DFT results

compound & space group & system & theory & remark & result \\
\hline
CaSnN2 & #29 & - & a photodiode's simulation (drift-diffusion, with HSE06's gap and AMSET on r2SCAN's bands) & - & photodiode bandwidth 7.31 GHz; bandwidth-efficiency product 7.31 GHz; saturation current density 440.9 A/cm²; quantum efficiency at 355 nm 100 % \\
rhombohedral GeSe & R3m & wavelength: 940, thickness: 800, diameter: 10, bias: 2.8, gap: HSE06, bands: hse06 & a photodiode's simulation (drift-diffusion, with HSE06's gap and carriers and r2SCAN+rVV10's spectrum) & - & photodiode bandwidth 25.92 GHz; quantum efficiency at 940 nm 100 %; bandwidth-efficiency product 25.92 GHz; saturation current density 13067.0 A/cm² \\
Zn$_{2}$HgTe$_{3}$ & Cc & - & a photodiode's simulation (drift-diffusion, with HSE06's gap and AMSET on r2SCAN's bands) & - & photodiode bandwidth 17.64 GHz; bandwidth-efficiency product 17.64 GHz; saturation current density 1607.4 A/cm²; quantum efficiency at 670 nm 100 % \\
β-cadmium diphosphide & P4$_{3}$2$_{1}$2 & - & a photodiode's simulation (drift-diffusion, with HSE06's gap and AMSET on r2SCAN's bands) & for evenly absorbed light, since the calculation absorbs none & photodiode bandwidth 3.28 GHz; saturation current density 639.2 A/cm² \\
SrCa2GeS4 & Cm & wavelength: 580, thickness: 500, diameter: 5, bias: 0, gap: HSE06, bands: semilocal & a photodiode's simulation (drift-diffusion, with HSE06's gap and AMSET on r2SCAN's bands) & - & photodiode bandwidth 25.00 GHz; quantum efficiency at 580 nm 65 %; bandwidth-efficiency product 16.34 GHz; saturation current density 7444.6 A/cm² \\
InSiSe$_{3}$ & R$\bar{3}$ & wavelength: 470, thickness: 400, diameter: 20, bias: 0.8, gap: HSE06, bands: semilocal, shift: 0.32 & a photodiode's simulation (drift-diffusion from r2SCAN+rVV10 and HSE06, with an input set by hand) & with an input set by hand & photodiode bandwidth 17.84 GHz; quantum efficiency at 470 nm 56 %; bandwidth-efficiency product 9.92 GHz; saturation current density 4779.3 A/cm² \\
InBi$_{3}$S$_{6}$ & R3m & - & a photodiode's simulation (drift-diffusion, with HSE06's gap and carriers and r2SCAN's spectrum) & - & photodiode bandwidth 14.73 GHz; bandwidth-efficiency product 7.41 GHz; saturation current density 12833.7 A/cm²; quantum efficiency at 940 nm 50 % \\
Cu2HgSiTeS3 & Cm & - & a photodiode's simulation (drift-diffusion, with HSE06's gap and carriers and r2SCAN's spectrum) & - & photodiode bandwidth 11.71 GHz; bandwidth-efficiency product 6.98 GHz; saturation current density 5619.6 A/cm²; quantum efficiency at 940 nm 60 % \\
BeKAs & P6$_{3}$/mmc & wavelength: 630, thickness: 600, diameter: 10, bias: 0.5, gap: HSE06, bands: semilocal & a photodiode's simulation (drift-diffusion, with HSE06's gap and AMSET on r2SCAN's bands) & - & photodiode bandwidth 12.40 GHz; quantum efficiency at 630 nm 30 %; bandwidth-efficiency product 3.71 GHz; saturation current density 2589.8 A/cm² \\
Ga$_{3}$In$_{3}$As$_{2}$P$_{4}$ & I$\bar{4}$2d & wavelength: 670, thickness: 2000, diameter: 20, bias: 3, gap: HSE06, bands: semilocal & a photodiode's simulation (drift-diffusion, with HSE06's gap and AMSET on r2SCAN's bands) & - & photodiode bandwidth 37.89 GHz; quantum efficiency at 670 nm 100 %; bandwidth-efficiency product 37.77 GHz; saturation current density 4570.2 A/cm² \\
GaInBaS$_{4}$ & I$\bar{4}$ & wavelength: 266, thickness: 1200, diameter: 40, bias: 3, gap: HSE06, bands: semilocal & a photodiode's simulation (drift-diffusion, with HSE06's gap and AMSET on r2SCAN's bands) & - & photodiode bandwidth 7.07 GHz; quantum efficiency at 266 nm 100 %; bandwidth-efficiency product 7.07 GHz; saturation current density 588.6 A/cm² \\
GaNdSrGeO$_{6}$ & P$\bar{1}$ & wavelength: 248, thickness: 2000, diameter: 50, bias: 3, gap: G0W0, bands: semilocal & a photodiode's simulation (drift-diffusion, with G0W0's gap and AMSET on r2SCAN's bands) & - & photodiode bandwidth 1.14 GHz; quantum efficiency at 248 nm 13 %; bandwidth-efficiency product 0.15 GHz; saturation current density 477.5 A/cm² \\